Computed values

## uncoated NiAl(110) substrate, ordered monolayer of the carboxylic acid C12H25NO2 (R-COOH → RCOO* + ½ H2, R = 11-aminoundecyl), packing density 3.46 molecules/nm², 2 per supercell
rev-vdW-DF2 results
total number of gauche linkages in the tails: 0 per cell
mean count of surface attachment bonds: 2 per molecule
mean bonding distance between oxygen in the molecule and aluminum in the surface: 1.91 Å